Simulation summary

In3GaAs4 (space group P-43m) by DFT (PBE) -> lattice constant a 6.080 Å, density 5.273 g/cm³, mean distance to the nearest neighbour 2.581 Å